First-principles data

RbF3 (P2_12_12_1); r2SCAN; m_h* (∥ b): 11 m₀
Ba2AlWO6 (I4/mmm); r2SCAN+U; hole effective mass m_h* in the (001) plane: 2.4 m₀; c-axis hole effective mass: 11 m₀
Sr8As3PBr4 (R-3m); r2SCAN+rVV10; hole effective mass m_h* in the (001) plane: 2.3 m₀; c-axis hole effective mass: 4.8 m₀
Ba2SrReO6 (R-3); r2SCAN; hole effective mass m_h* in the (001) plane: 3.0 m₀; c-axis hole effective mass: 2.5 m₀
C9H10N2O5 (P-1); r2SCAN+rVV10; effective hole mass 3° away from the [11−1] direction: 2.8 m₀; hole eff. mass (25° from bc-plane normal): 4.9 m₀; effective hole mass 18° away from the [111] direction: 22 m₀
BaNbF6 (R-3m); r2SCAN; hole effective mass m_h* in the (001) plane: 19 m₀; c-axis hole effective mass: 32 m₀
Cs3Sb (P6_3/mmc); r2SCAN+rVV10; hole effective mass m_h* in the (001) plane: 1.9 m₀; c-axis hole effective mass: 2.3 m₀
YAgS2 (Pnma); r2SCAN; c-axis hole effective mass: 0.62 m₀; a-axis hole mass m_h,a: 0.91 m₀; m_h* (∥ b): 1.8 m₀
Sr7NbSi2N9 (P21/m); r2SCAN; m_h* (∥ b): 0.66 m₀; effective hole mass 2° away from the [10−1] direction: 0.80 m₀; effective hole mass 20° away from the [101] direction: 7.8 m₀
K2ThSeS2 (C2/m); r2SCAN+rVV10; effective hole mass 5° away from the [101] direction: 2.7 m₀; m_h* (∥ b): 2.8 m₀; effective hole mass 3° away from the [10−1] direction: 7.3 m₀
Mn(AsF6)2 (P-1); r2SCAN+U+rVV10; hole mass 2° off the a-axis: 28 m₀
C10H12N4O (P2/c); r2SCAN+rVV10; m_h* (∥ b): 1.3 m₀; m* of holes at 23° from the c-axis: 2.3 m₀; effective hole mass 6° away from the [101] direction: 6.2 m₀
ScIn3S6 (R3); r2SCAN; hole effective mass m_h* in the (001) plane: 1.4 m₀; c-axis hole effective mass: 1.4 m₀
Cd2MnSbO6 (C2/m); r2SCAN+U; m_h* (∥ b): 5.1 m₀; hole mass 5° off the a-axis: 7.4 m₀
CaAsSe3 (P21/c); r2SCAN+rVV10; valence-band hole effective mass at an angle of 2° to the reciprocal axis c*: 0.95 m₀; hole mass 2° off the a-axis: 2.2 m₀; m_h* (∥ b): 3.5 m₀
Rb2KTlF6 (C2/m); r2SCAN; hole eff. mass (6° from bc-plane normal): 4.9 m₀; m_h* (∥ b): 6.8 m₀; m* of holes at 6° from the c-axis: 7.8 m₀
Sr2CaBiN (P4/mmm); r2SCAN+rVV10; hole effective mass m_h* in the (001) plane: 0.30 m₀; c-axis hole effective mass: 0.45 m₀
AcCrGeO6 (P-31c); r2SCAN+U; hole effective mass m_h* in the (001) plane: 4.0 m₀; c-axis hole effective mass: 9.7 m₀
KIrH2Cl8 (P-1); r2SCAN+rVV10; effective hole mass along a direction 5 degrees from the crystallographic b axis: 4.1 m₀; valence-band hole effective mass at an angle of 7° to the reciprocal axis c*: 12 m₀; hole eff. mass (4° from bc-plane normal): 19 m₀
LiAlP4O12 (Pbcn); r2SCAN; c-axis hole effective mass: 4.7 m₀; m_h* (∥ b): 7.6 m₀; a-axis hole mass m_h,a: 30 m₀
Ca3PuN4 (C2/m); r2SCAN; m_h* (∥ b): 0.52 m₀; effective hole mass 8° away from the [10−1] direction: 42 m₀
Cs2HfCl4F2 (C2/m); r2SCAN+rVV10; hole effective mass m_h* normal to the (001) plane: 1.5 m₀; m_h* (∥ b): 1.6 m₀
C10H15AuClOP (P-1); r2SCAN+rVV10; c-axis hole effective mass: 1.2 m₀; hole eff. mass (3° from bc-plane normal): 29 m₀
CsAuO2 (Cmcm); r2SCAN; c-axis hole effective mass: 0.91 m₀; a-axis hole mass m_h,a: 6.7 m₀; m_h* (∥ b): 27 m₀